Computed values

Compound; System; Method; Remark; ω_harm [cm⁻¹]; Anharmonic wavenumber estimated from a Morse potential [cm⁻¹]; Harmonic frequency of the deuterated isotopologue (D replacing H) [cm⁻¹]
amorphous SiO2 surface carrying 4.1 × 10¹⁴ OH/cm²; "band of the O-H stretch of OH bonded to Hf (the lower in wavenumber of 2 such; one mode per cell) at the reacting site before the step O-H* + O-Hf(OH)3* → (O)2Hf(OH)2* + H2O (earlier: HfCl4 binds at O-H and loses Cl as HCl, then H2O replaces the grafted group's Cl with OH, releasing HCl (three times)), lateral cell size 1.5 nm²"; r2SCAN+rVV10; "such values missed their lab check in r2SCAN+rVV10; one small patch, and a learned potential made the glass"; 3826; 3642; 2785